We ran DFT-r2SCAN on a (101) slab of Co$_4$GaSc$_5$ (P4/mmm) (9.2-Å-thick slab) (remark: doubtful) and found that its spin polarisation near the Fermi level is 34.50 %.

When a tellurium-on-arsenic substitution in AsNaRb$_2$ (P6$_3$/mmc) (1 in every 8 substituted) is calculated with DFT-r2SCAN (remark: doubtful), the net spin moment of the cell is 0.250 μB and the largest spin moment on one atom is 0.007 μB.

We ran DFT-r2SCAN on a neutral Au vacancy (10-fold site) in Ca3Au8Sn3 (P-1) (28-atom cell) and found that its mean outward shift of the defect site's first shell of neighbours is -0.032 Å and its largest shift of a host atom is 0.294 Å.

When a gold-on-cobalt substitution in dicobalt boride (I4/mcm) (1 in every 16 substituted) is calculated with DFT-PBEsol, the lattice constant a is 4.961 Å, the lattice constant c is 4.244 Å, the mean distance from the doped site to its 15 nearest neighbours is 2.534 Å and the change in volume per atom is 3.873 %.

We ran DFT (LDA) on the (100) surface of CdHg4S2Se3 (Imm2) (6.4 Å film) and found that its ionization potential is 5.53 eV.

We ran LAK on Al$_4$As$_3$Sb (Cm) and found that its formation energy is -0.46 eV/atom.

When a (010) slab of BaCu$_2$P$_4$ (Fddd) (5.0-Å-thick slab) is calculated with DFT-r2SCAN, the calculated smallest direct gap is 0.332 eV.

We ran DFT-HSE06 on lithium thioantimonate (Pmn2$_1$) and found that its calculated band gap is 3.27 eV.

We ran DFT-HSE06 on a (11$\bar{2}$0) slab of AuClCsRb (R3m) (12.0-Å-thick slab) and found that its surface energy is 0.17 J/m2.

When a (110) slab of Al$_4$CuIr$_5$ (P4/mmm) (8.4-Å-thick slab) is calculated with DFT (LDA), the work function is 5.19 eV.

When LiO$_3$Re (R3c) is calculated with OFR2, the density of states within about 0.4 eV of the Fermi level is 0.465 states/eV per atom.

When a (100) slab of Cr$_2$O$_6$Re (P4$_2$/mnm) (6.7-Å-thick slab) is calculated with DFT-r2SCAN, the largest spin moment on one atom is 2.524 μB.

We ran DFT-PBEsol on P substituting for Se in KCuSe (P63/mmc) (1 in 8) and found that its calculated gap between filled and empty levels is 0.000 eV.

When the (10-10) surface of Mg2Ni3P (P63/mmc) (12.7 Å film) is calculated with DFT-PBEsol, the density of states within about 0.2 eV of the Fermi level is 0.599 states/eV per atom.

We ran r2SCAN+rVV10 on neutral antisite silicon on the manganese sublattice (14-fold site) in FeMnSi (P3m1) (36-atom supercell, elemental reference states) (remark: not the ground state; doubtful) and found that its formation energy is -0.14 eV.

We ran DFT-PBEsol on a (10$\bar{1}$0) slab of Mn$_4$NbW (P$\bar{3}$m1) (12.2-Å-thick slab) (remark: doubtful: the cells may be in different spin or electronic states, so their differences needn't come from the stated change) and found that its density of states within about 0.2 eV of the Fermi level is 1.457 states/eV per atom.

When AgAl$_7$Ca$_2$ (P4mm) is calculated with MS-PBEl, the density of states within about 0.4 eV of the Fermi level is 0.238 states/eV per atom.

We ran HSE12 on a (010) slab of Ba$_2$Se$_3$ (Cmc2$_1$) (17.6-Å-thick slab) and found that its calculated smallest direct gap is 2.667 eV.

We ran OFR2 on a (10$\bar{1}$1) slab of MoTa$_2$W$_2$ (R$\bar{3}$m) (11.3-Å-thick slab) (remark: doubtful: it includes the strain energy of another functional's geometry) and found that its surface energy is 3.66 J/m2.

We ran DFT-PBEsol on As$_7$Ca$_4$P (Cm) and found that its volume is 21.7 Å³/atom.

We ran DFT (LDA) on Zn substituting for Ni (12-fold site) in Ni7As2Te (I4/mmm) (14.3% Zn) and found that its density of states within about 0.4 eV of the Fermi level is 0.726 states/eV per atom.

When the neutral helium interstitial in Ca$_5$Ge$_3$ (I4/mcm) (32-atom supercell) is calculated with LAK (remark: doubtful: the average over energy may be far from the value at the Fermi level itself, and can even change the other way), the density of states within about 0.4 eV of the Fermi level is 0.417 states/eV per atom.

When a (110) film of Nb4VC5 (about 9 Å thick ({321} on the underlying cubic axes), with Ta for the outermost Nb) is calculated with TM, the work function is 3.79 eV.

We ran TM on InN$_7$Sc$_4$Y$_2$ (R$\bar{3}$m) and found that its calculated widest gap near the Fermi level is 0.368 eV and its calculated gap between filled and empty levels is 0.368 eV.

We ran DFT-HSE06 on a (100) slab of Fe$_2$MnPt (I4/mmm) (7.2-Å-thick slab) (remark: not the ground state) and found that its work function is 4.01 eV.

When a (11$\bar{2}$0) slab of AsCNbTi (P$\bar{3}$m1) (4.9-Å-thick slab) is calculated with DFT-HSE06, the density of states within about 0.2 eV of the Fermi level is 0.392 states/eV per atom.

When AgF$_6$GeTl (P312) is calculated with DFT-HSE06, the calculated widest gap near the Fermi level is 5.169 eV and the calculated gap between filled and empty levels is 5.169 eV.

We ran r2SCAN+SOC on a neutral Zr-on-Si antisite (14-fold site) in ZrTiGeSi3 (C2221) (36-atom cell, from the pure elements) (remark: doubtful: it includes the strain energy of another functional's geometry) and found that its formation energy is 0.86 eV.

We ran r2SCAN+rVV10 on LuO$_3$Y (R3c) and found that its calculated widest gap near the Fermi level is 4.738 eV and its calculated gap between filled and empty levels is 4.738 eV.

When a niobium-on-hafnium substitution in CuHfRhZn (F$\bar{4}$3m) (1 in every 8 substituted) is calculated with r2SCAN+D3(BJ)+SOC, the density of states within about 0.4 eV of the Fermi level is 0.609 states/eV per atom.

When AsS$_4$Ti (P2/m) is calculated with HSE06+D3(BJ), the calculated band gap is 0.00 eV.

When Hf substituting for Ta (site 3 of 3) in Ta5Ru3 (P4/mmm) (1 in 20) is calculated with DFT-r2SCAN, the lattice constant a is 3.174 Å, the lattice constant c is 13.02 Å, the mean distance from the doped site to its 14 nearest neighbours is 2.988 Å and the change in volume per atom is 0.665 %.